DFT results

O vacancy near the interface of amorphous HfO2 on single-layer WSe2, 3.5 Å into the amorphous HfO2 from interface 2, at a site bonded to 4 Hf by r2SCAN+rVV10 (remark: one site in one model; not converged with the cell's size; a lower structure may be missing; the same calculation in HSE06 missed its lab check) => effective correlation energy U_eff at charge state +1 -0.67 eV
N_O defect in a-In-Ga-Zn-O with a cation ratio of In:Ga:Zn = 1:4:1, at an O site originally bonded to Ga at 1.87 Å, Ga at 2.10 Å, In at 2.18 Å by HSE06 (relaxed in HSE06) (remark: a learned potential made the glass; not checked against measurements, and a related check on crystals missed; one site in one model) => effective electron–electron correlation energy U 1.18 eV
H interstitial near the amorphous Al2O3/amorphous InGaZnO4 interface, 0.5 Å into the amorphous InGaZnO4 from interface 1, bonded to 1 O at charge +1, bonded to 1 Ga + 1 Zn at charge -1 by hybrid DFT (HSE06) (remark: one site in one model; this method missed its lab check) => effective correlation energy U_eff at charge state 0 -4.26 eV
near-interface trivalent silicon (two N back bonds, one O back bond), Si4O5N2 on Si(001), 1.9 Å into the amorphous Si4O5N2 from interface 1 by hybrid DFT (HSE06) (remark: one site in one model; this method missed its lab check) => effective correlation energy U_eff at charge state 0 0.47 eV
nitrogen incorporated in place of oxygen in an amorphous In-Zn-O network (In-to-Zn ratio of 5 to 1), at an O site originally bonded to Zn at 2.04 Å, In at 2.27 Å, In at 2.32 Å, In at 2.43 Å, In at 2.53 Å by HSE06 (relaxed in HSE06) (remark: a learned potential made the glass; not checked against measurements, and a related check on crystals missed; one site in one model) => effective electron–electron correlation energy U -0.27 eV
near-interface Si dangling bond (back bonds: 2 Si, 1 O) in Al2O3 on Si(001), 0.6 Å into the Si from interface 2, the lower (001) face of Si against Al2O3 by hybrid DFT (HSE06) (remark: one site in one model; this method failed its lab check) => effective correlation energy U_eff at charge state 0 0.20 eV
O_i in a-Ga-Zn-O (Ga:Zn = 5:1), at a site where it rests at charge 0 as a peroxide ion, with O bonded to Ga at 2.06 Å, Ga at 2.07 Å, and O bonded to Ga at 1.93 Å, Ga at 2.06 Å by HSE06 (relaxed in HSE06) (remark: a learned potential made the glass; not checked against measurements, and a related check on crystals missed; one site in one model) => effective electron–electron correlation energy U -1.18 eV
C_i near the SiO2/4H-SiC interface, polar (0001) and (000-1) faces, 6.8 Å into the 4H-SiC from interface 1, the Si face, (0001), of 4H-SiC against SiO2, bonded to 1 C + 2 Si at charge +2, bonded to 1 C + 3 Si at charge -2 by hybrid DFT (HSE06) (remark: one site in one model; this method missed its lab check) => effective correlation energy U_eff at charge state 0 0.69 eV, effective correlation energy U_eff at charge state -1 0.37 eV